spinel MnRh2O4
functional: r2SCAN+U+rVV10
largest atom-resolved magnetic moment: 4.02 Bohr magnetons
magnetization: 0.00 T
magnetic energy difference ΔE = E_other − E_FM (lowest-energy other order): -11 meV per magnetic atom

LiNiVO4 in P4322
functional: r2SCAN+U
remark: the magnetic order is undecided
largest atom-resolved magnetic moment: 1.67 Bohr magnetons
magnetization: 0.34 T
magnetic energy difference ΔE = E_other − E_FM (lowest-energy other order): 0.0 meV per magnetic atom

BaV3O8 in P21/m
functional: hybrid DFT (HSE06)
largest atom-resolved magnetic moment: 0.68 Bohr magnetons
magnetization: 0.00 T
magnetic energy difference ΔE = E_other − E_FM (lowest-energy other order): -1 meV per magnetic atom

Sc4CN in P2/m, no. 10
functional: DFT (r2SCAN)
largest atom-resolved magnetic moment: 0.09 Bohr magnetons
magnetization: 0.00 T
magnitude of the spin polarization at the Fermi level: 0.00 %
magnetic energy difference ΔE = E_other − E_FM (lowest-energy other order): -20 meV per magnetic atom

TaZn7Ge8As12P4 in P1, no. 1
functional: HSEsol
largest atom-resolved magnetic moment: 0.40 Bohr magnetons
magnetization: 0.02 T

Y11Al20VO48 in F222
functional: DFT (r2SCAN)
remark: the magnetic order is undecided
largest atom-resolved magnetic moment: 1.68 Bohr magnetons
magnetization: 0.03 T
magnetic energy difference ΔE = E_other − E_FM (lowest-energy other order): 0.0 meV per magnetic atom

YWO4 (yttrium tungsten oxide) in Cmmm, no. 65
functional: DFT (r2SCAN)
largest atom-resolved magnetic moment: 0.39 Bohr magnetons
magnetization: 0.00 T
magnetic energy difference ΔE = E_other − E_FM (lowest-energy other order): -7 meV per magnetic atom

CuNiMnO4 in P4122
functional: r2SCAN+U
largest atom-resolved magnetic moment: 2.66 Bohr magnetons
magnetization: 0.66 T
magnetic energy difference ΔE = E_other − E_FM (lowest-energy other order): 4 meV per magnetic atom

Mg-Ni-Ga compound MgNi6Ga6 in P6/mmm, no. 191
functional: DFT (r2SCAN)
remark: the magnetic order is undecided
largest atom-resolved magnetic moment: 0.13 Bohr magnetons
magnetization: 0.05 T
magnitude of the spin polarization at the Fermi level: 22 %
magnetic energy difference ΔE = E_other − E_FM (lowest-energy other order): 1 meV per magnetic atom

CrSn3Ge8Te12 in Cm, no. 8
functional: r2SCAN+rVV10
largest atom-resolved magnetic moment: 3.80 Bohr magnetons
magnetization: 0.07 T
magnitude of the spin polarization at the Fermi level: 81 %
magnetic energy difference ΔE = E_other − E_FM (lowest-energy other order): 10 meV per magnetic atom

LaTiGe (lanthanum titanium germanide) in P4/nmm, no. 129
functional: DFT (r2SCAN)
largest atom-resolved magnetic moment: 0.89 Bohr magnetons
magnetization: 0.00 T
magnitude of the spin polarization at the Fermi level: 0.00 %
magnetic energy difference ΔE = E_other − E_FM (lowest-energy other order): -30 meV per magnetic atom

Ru3IrO8 in Immm
functional: DFT (r2SCAN)
largest atom-resolved magnetic moment: 0.66 Bohr magnetons
magnetization: 0.05 T
magnitude of the spin polarization at the Fermi level: 6 %
magnetic energy difference ΔE = E_other − E_FM (lowest-energy other order): -11 meV per magnetic atom

U2NiSb4 (uranium nickel antimonide) in P-4m2, no. 115
functional: r2SCAN+rVV10
largest atom-resolved magnetic moment: 2.34 Bohr magnetons
magnetization: 0.00 T
magnitude of the spin polarization at the Fermi level: 0.00 %
magnetic energy difference ΔE = E_other − E_FM (lowest-energy other order): -63 meV per magnetic atom

ZrFeGe2 (zirconium iron germanide) in Pbam, no. 55
functional: DFT (r2SCAN)
largest atom-resolved magnetic moment: 2.56 Bohr magnetons
magnetization: 0.00 T
magnitude of the spin polarization at the Fermi level: 0.00 %
magnetic energy difference ΔE = E_other − E_FM (lowest-energy other order): -30 meV per magnetic atom

AgBrF5 in P-1, no. 2
functional: r2SCAN+D4
largest atom-resolved magnetic moment: 0.41 Bohr magnetons
magnetization: 0.00 T
magnetic energy difference ΔE = E_other − E_FM (lowest-energy other order): -45 meV per magnetic atom

Ba3Ti3O8 (barium titanium oxide) in Cmcm, no. 63
functional: DFT (r2SCAN)
largest atom-resolved magnetic moment: 0.46 Bohr magnetons
magnetization: 0.11 T
magnitude of the spin polarization at the Fermi level: 81 %